Computed values

According to PBEsol+U, TiHgO$_{3}$ (space group Imma) has a mean electron effective mass of 0.41 electron masses.

At the SevenNet-l3i5 (machine-learned potential) level, Mg4Ga2O7 (space group P63/mmc) shows a lowest optical phonon at the zone centre (negative if imaginary) of 32.78 cm⁻¹.

At the HSEsol level, AlB$_{2}$N$_{2}$P (space group Cm) shows a calculated band gap of 2.18 eV.

At the GFN1-xTB (tight binding) level, Co$_{4}$GeSi$_{3}$ (space group R3) (+1.5% strain along [0001], no Poisson relaxation) shows an energy relative to the unstrained cell of 1.986 meV/atom and a uniaxial stress, positive in tension of 3.642 GPa.

At the PBE+D3(BJ) level, MoWS$_{2}$Te$_{2}$ (space group P$\bar{6}$m2) (at 6 gigapascals) shows a lattice constant a of 3.246 Å, a lattice constant c of 12.39 Å, a density of 8.797 g/cm³ and a mean distance to the nearest neighbour of 2.545 Å.

According to DFT-r2SCAN, Cd3Ga5 (space group Pmm2) (remark: doubtful: it includes the strain energy of another functional's geometry) has a formation energy of 0.13 eV per atom.

At the HSE06@PBE level, a 2D form of GeSe (uniaxial strain ε$_{yy}$ = -0.8%, y in-plane and ⊥ shortest lattice vector) shows a calculated band gap of 2.94 eV.

According to rev-vdW-DF2, Cu3GeO4 (space group Cm) has a density of 6.064 g/cm³, a mean distance to the nearest neighbour of 1.935 Å, a lattice constant a of 5.395 Å, a lattice constant b of 3.912 Å, a lattice constant c of 8.902 Å and a β of the conventional cell of 107.5 °.

According to DFT-PBE, CdPbSeTe (space group R3m) has a density of 7.462 g/cm³, a mean distance to the nearest neighbour of 3.008 Å, a lattice constant a of 4.364 Å, a lattice constant c of 21.30 Å and a mean distance from the Pb site to its 6 nearest neighbours of 3.179 Å.

At the HSE06@PBE level, ZnCdCl$_{4}$ (space group C2/m) (+3% [010]/[001] shear strain) shows a calculated smallest direct gap of 5.178 eV.

According to rSCAN, cementite (Fe$_{3}$C) has a density of states within about 0.4 eV of the Fermi level of 0.594 states/eV per atom, a spin polarisation near the Fermi level of -40.84 % and a largest spin moment on one atom of 2.514 μB.

According to DFT-PBEsol, CoNi$_{3}$Fe$_{3}$Mn (space group Pmm2) (at 9 gigapascals) has a lattice constant a of 3.958 Å, a lattice constant b of 7.931 Å, a lattice constant c of 5.333 Å, a density of 9.077 g/cm³, a mean distance to the nearest neighbour of 2.366 Å and a shortest distance from Co to its first shell of neighbours of 2.375 Å.